Ir(111) carrying one adatom, reaction Ir* + Hhfac(g) → Ir(hfac)(g) + 0.5 H2(g) at the added Ir atom (originally bonded to 3 Ir), 1.59 nm² surface cell; r2SCAN+rVV10 (remark: not checked against measurements); overall ΔE per removed atom 3.50 eV
methylated a-SiO₂ (SiOCH model) with 2.8 Si-CH₃ and 1.4 OH per nm², reaction O-H* + Ru(dmpd)2 → O-Ru(dmpd)* + Hdmpd (Ru(dmpd)2 = bis(2,4-dimethylpentadienyl)ruthenium), at a gas pressure of 10 Pa, in a 1.45 nm² simulation cell; transition-state theory on rev-vdW-DF2//r2SCAN+rVV10 (remark: not checked against measurements; one patch of a glass that a learned potential made; the slab may have a lower form); EA (Arrhenius) for volatile product desorption at 250 °C 1.34 eV; log10[k_des(product) (s⁻¹)] at 250 °C 6.9
clean Pt(111), reaction Mo(MeCp)(CO)2(NO) → Mo(MeCp)(CO)(NO)* + CO* (Mo(MeCp)(CO)2(NO) = dicarbonyl(methylcyclopentadienyl)(nitrosyl)molybdenum), at a gas pressure of 10 Pa, in a 1.07 nm² simulation cell; transition-state theory on r2SCAN+rVV10 (remark: this method missed its lab check on sticking probabilities; a lower path may exist; its electronic state is in doubt; with estimated vibrations); lg(r_net / s⁻¹) per site, competing pathways excluded, T = 150 °C 4.2; lg(r_net / s⁻¹) per site, competing pathways excluded, T = 250 °C 4.2; lg(r_net / s⁻¹) per site, competing pathways excluded, T = 350 °C 4.1; lg(r_net / s⁻¹) per site, competing pathways excluded, T = 450 °C 4.1
N-doped anatase TiO₂ with 1 N on the O sublattice and 1 H at interstitial sites per 16 f.u., most favorable arrangement found, cell and ions relaxed, space group Pm, axes referred to ideal anatase, a ≤ b; GGA-PBEsol (remark: the same calculation in r2SCAN+rVV10 missed its lab check); soft-mode frequency (E ∥ a) 232 cm⁻¹; polar soft-mode frequency ωSM along b 233 cm⁻¹; soft-mode frequency ωs in the c direction 324 cm⁻¹; Δε_soft/ε_ion along a 0.31; relative weight of the soft mode in the phonon part of the permittivity (E ∥ b) 0.62; soft-mode fraction of the ionic dielectric constant along c 0.90
low-density non-crystalline InGaZnO₄ (mass density 4.75 g/cm³), O atom (bonded to 3 In and 1 Zn at 1.96 to 2.27 Å), defect-free, melt-quenched sample 8; r²SCAN (remark: such values missed their lab check; a learned potential made the glass); C_Q(¹⁷O) 2.52 MHz; electric field gradient asymmetry parameter 0.37
alpha-Al₂O₃, Ge-for-Al substitution neighboring an Al-site vacancy (GeAl–VAl), charge 0, spin 1, about C1 symmetry, nucleus: Al with 6 O at 1.79 to 2.04 Å, 1.94 Å from the atom with the most spin, mean of 2 alike; r2SCAN on HSE06 geometries (remark: the ground state is unsure; the isotropic part lacks core polarization); ²⁷Al Fermi contact coupling A_iso -7.46 MHz; ²⁷Al dipolar hyperfine coupling b (A∥ = a_iso + 2b) 0.56 MHz
Ia-3 phase of In₂O₃ with hafnium incorporated at 3.12% of its indium sites (9.5×10²⁰ dopants per cm³), dopants: neutral and periodic, site neighbors: 6 O, lattice: undoped r2SCAN, site symmetry: 2, SOC: off; LAK on r2SCAN geometries (remark: not checked against measurements; another form is close in energy, and other methods may prefer it); penetration of the Fermi level into the conduction band of the impurity-free host with as many electrons in a uniform positive background 1.174 eV
gaseous HfCpMe⁻, doublet, anion of: (cyclopentadienyl)(methyl)hafnium; ωB97X-D3(BJ); shortest center-to-ligand Hf-C distance 2.260 angstrom; maximum centre-to-ligand Hf–C distance 2.622 angstrom; θ(C-Hf-Cp) 173 degrees
Si(111), with one H on each top Si atom, ordered monolayer of the alkyne C6H10 (Si-H* + R-C≡CH → Si-CH=CHR*, R = butyl), 3.91 molecules per nm², 2 per cell; optB88-vdW on rev-vdW-DF2 geometries (remark: not checked against measurements); reaction energy per molecule relative to the uncoated surface and gas-phase molecules (negative = favorable) -2.44 eV
alpha-GaN, Co-for-Ga substitution (CoGa), total magnetic moment 5 μB for q = +1 and 4 μB for q = 0; HSE (remark: such values missed their lab check); reorganisation energy λ for q = +1, starting at the q = 0 equilibrium geometry 0.39 eV; dimensionless Huang–Rhys coupling constant S for the defect relaxing in charge state +1 from its charge 0 geometry 6.4; effective phonon frequency ħΩ for charge state +1 in the +1/0 configuration coordinate diagram 52 meV; reorganisation energy λ for q = 0, starting at the q = +1 equilibrium geometry 0.42 eV; dimensionless Huang–Rhys coupling constant S for the defect relaxing in charge state 0 from its charge +1 geometry 6.7; effective phonon frequency ħΩ for charge state 0 in the +1/0 configuration coordinate diagram 54 meV
amorphous Ga-Zn oxide (Ga:Zn = 1:2), Zn atom (neighbours O at 1.90, 1.97, 2.01 and 2.07 Å; nearest metal Ga at 2.74 Å; 2.32 Å from the defect) at interstitial H (charge 0; as H on metal; nearest metals Zn at 1.8 Å, Zn at 2.3 Å, Zn at 2.4 Å, Ga at 2.7 Å and Ga at 2.8 Å); HSE06 on r2SCAN geometries (remark: a learned potential made the glass; the structure isn't a minimum in HSE06; this form is never the stable one in HSE06); Ns↑ − Ns↓ in the atom's PAW sphere -0.003 electrons; atomic p spin population (PAW sphere) -0.002 electrons; net spin of d character in the atom's projector augmented-wave sphere 0.006 electrons
a-InGaZnO (In:Ga:Zn = 5:1:6), O atom (neighbours Ga at 1.86 Å (which has 4 O), Zn at 1.99 Å (4 O), Zn at 2.00 Å (5 O), In at 2.42 Å (6 O); 2.08 Å from the defect) at an O vacancy (charge +2; the missing O was bonded to 2 In and 2 Zn; nearest metals Zn at 2.3 Å, In at 2.4 Å, Zn at 2.5 Å, In at 2.6 Å and Zn at 3.0 Å); r²SCAN (remark: such values missed their lab check; a learned potential made the glass; the sign means little, as η is near 1); C_Q(¹⁷O) -1.08 MHz; electric field gradient asymmetry parameter 0.71
β-Ga₂O₃, N-for-O substitution neighboring a N-for-O substitution (NO–NO), charge 0, at a 3-fold site of O, C2h symmetry; PBEsol at r2SCAN's lattice; N–N bond length at the defect 1.520 angstrom
complex of one oxygen vacancy and added NH near the boundary between an amorphous SiO₂ film and the underlying amorphous InGaZnO₄ (atomistic model 2), z = 0.5 Å into amorphous InGaZnO₄, with z = 0 at interface 1; TASK (remark: one site in one model; shallow levels aren't counted); preferred charge state for a Fermi level at the valence band top of amorphous InGaZnO₄ 1 e; charge state of lowest formation energy at the conduction band minimum of amorphous InGaZnO₄ 0.00 e
gas-phase reaction Sn(nPr)4 → Sn(nPr)3 + nPr; a collision-limit estimate on r2SCAN-D4//PBE0-D3(BJ) (remark: not checked against measurements); upper-limit estimate of log10(k∞ / s⁻¹) at T = 200 °C -5.3; upper-limit estimate of log10(k∞ / s⁻¹) at T = 300 °C -0.5; upper-limit estimate of log10(k∞ / s⁻¹) at T = 400 °C 2.8
bare GaAs(110) surface, surface Ga atom (bonded to 3 As, and to C of the adsorbate; 0.1 Å below the adsorbate-free surface's top heavy atom) beside reacted GaMe3 (split into C2H6Ga (on As) and CH3 (on Ga)), areal coverage of 0.74 per square nanometer; PBEsol ΔSCF on r2SCAN+rVV10 geometries (remark: its lab check passed, but had no case like this; its calibration, in a metal, may not carry over; other products may be lower); binding energy Eb of the gallium 2p3/2 level with respect to the vacuum level of the surface without adsorbates (calibrated to one measured line) 1121.30 eV
nitrogen vacancy near the interface of (0001)-oriented Al₀.₂₅Ga₀.₇₅N with Al₂O₃, Al₂O₃/Al₀.₂₅Ga₀.₇₅N(0001) (Ga face) interface 1, site in the Al₀.₂₅Ga₀.₇₅N 1.5 Å from the interface, 1 Al + 3 Ga neighbours; HSE (remark: one site in one model; this method missed its lab check); effective correlation energy U_eff at charge state -1 0.96 eV; effective correlation energy U_eff at charge state -2 0.00 eV
Ni at the coincidence interface of Rh(111) with β-Si3N4(0001), one solute atom per 1.56 nm², matched at 25:3 surface cells, rotated by 30°, Si3N4 strained by 2% and 2%; r²SCAN (remark: not checked against measurements; an idealized interface, with no sites tried inside the Si3N4; the host has moments that may be an artifact; includes a transfer of charge that parted faces wouldn't have); free-surface segregation energy of a substitutional solute in bulk rhodium, segregated to the Si₃N₄ fracture surface (negative if bound) 0.47 eV
a-InGaZnO (In:Ga:Zn = 3:2:1), In atom (neighbours O at 2.08, 2.09, 2.12, 2.16 and 2.17 Å; nearest metal In at 3.28 Å; 4.8 Å from the defect) at an O vacancy (charge +1; the missing O was bonded to 3 In; nearest metals In at 2.1 Å, In at 2.4 Å, In at 3.2 Å, In at 3.3 Å and Ga at 3.5 Å); HSE06 on r2SCAN geometries (remark: not checked against measurements; a learned potential made the glass; it may ionize in a larger cell; this method's Ga and In couplings were 30 to 70% too small in two measured radicals; the isotropic part lacks core polarization; this form is never the stable one in HSE06); a_iso(¹¹⁵In) 305 MHz; smallest-magnitude eigenvalue of the In-115 hyperfine matrix 302 MHz; principal ¹¹⁵In hyperfine coupling constant of intermediate magnitude 302 MHz; strongest principal hyperfine coupling to the indium-115 nucleus 312 MHz
gas-phase dissociative electron attachment e⁻ + Si(CH2Ph)Cl3 → SiCl3 + CH2Ph⁻; B2GP-PLYP-D3(BJ)//ωB97X-D3(BJ) (remark: not checked against measurements); Eth (thermochemical, 0 K) 2.62 eV
HF/a-HfO₂ (coverage 15.1 nm⁻², clean starting surface), 1.20 nm² surface cell; r2SCAN+rVV10 (remark: a rebuilt layer, which a real surface needn't reach; one patch of a glass that a learned potential made); average Bader charge on added F atoms coordinated to 1 Hf -0.75 e; d(F-Hf), mean for added F bonded to 1 Hf 1.999 angstrom
fluorine abstraction from adsorbed Al(CH₃CH(CH₂)CH₃)3F by the aluminum/iridium-terminated (110) face of IrAl to leave Al(CH₃CH(CH₂)CH₃)3 and F on the surface; harmonic transition-state theory on optB88-vdW//rev-vdW-DF2 (remark: the same calculation in rev-vdW-DF2 missed its lab check on barriers; the barrier may be far too high, as the path may not begin at the reactant's lowest pose); log10 of the reverse reaction rate per site in s⁻¹ at unit coverages and 300 °C 8.0
the gas-phase dissociation BMe2(NH2)⁺ → BMe(NH2) + CH3⁺; ωB97M-V//ωB97X-D3(BJ) (remark: not checked against measurements); energy change on dissociation at 0 K 4.59 eV
W(CH₃NCH₂) adsorbed on the W(110) surface; rev-vdW-DF2; largest C-N bond length inside the adsorbate 1.47 angstrom